Simulation summary

An O atom (bonded to 1 In and 2 Ga; to 3 Ga without the defect; 2.56 Å from the defect) at interstitial H (charge -1; as H on metal; nearest metals Ga at 1.5 Å, Zn at 2.3 Å, Ga at 2.5 Å, Ga at 2.9 Å and Zn at 3.0 Å) in amorphous form of InGaZnO4 was studied in HSE06 on r2SCAN geometries (remark: such values missed their lab check; a learned potential made the glass; the structure isn't a minimum in HSE06; usually not the lowest form at this charge), where its NQCC C_Q for ¹⁷O equals 5.70 MHz.